Crystal, System, Method, Remark, Bader charge on Ne [e], Maximum atomic displacement of the glass [angstrom], Glass-network distortion energy ΔE_dist [eV]
non-crystalline Sc2O3, "one Ne atom, at one cell's lowest site, centred 2.21 Å from the nearest atom of the undisturbed glass, closest contact Ne to Sc 2.28 Å, at rest", r2SCAN+rVV10, a learned potential made the glass, -0.06, 0.15, 0.19